According to r²SCAN+U, TaNiO$_{4}$ (#109) has a bulk modulus of 190 GPa.

According to r²SCAN+rVV10, Tl4RaSe7 (Pmn21) has a bulk modulus of 27 GPa.